First-principles data

Task: estimate the ωB97M-V//r2SCAN+rVV10 result for Co(CO)3(NO) on α-quartz SiO2(0001) with 9.7 geminal silanols per nm² (molecularly adsorbed at 0.70 per nm²) (remark: the same calculation in r2SCAN+rVV10 missed its lab check).
Answer: energy of adsorption, negative when adsorption is favorable -0.50 eV

Task: estimate the r2SCAN+rVV10 result for Si(100)-(2×1) with one NH2 and one H on each dimer (NH2 all on the same side of the row) and adsorbed SiCl4 (molecularly adsorbed at 0.85 per nm²) (remark: not checked against measurements).
Answer: energy of adsorption, negative when adsorption is favorable -0.41 eV